DFT results

Rb2GeCl4Br2 (space group I4/mmm, no. 139), neutral rubidium vacancy, 36-atom host supercell, chemical potentials taken from the elemental phases | BLYP+D3 (remark: doubtful: it includes the strain energy of another functional's geometry) | defect formation energy 6.39 eV
InGa2AlS6 (space group C2/c), neutral S vacancy (next to 1 Al, 1 Ga and 1 In), 40-atom cell, from the pure elements | SG4 (remark: doubtful: it includes the strain energy of another functional's geometry) | defect formation energy 2.07 eV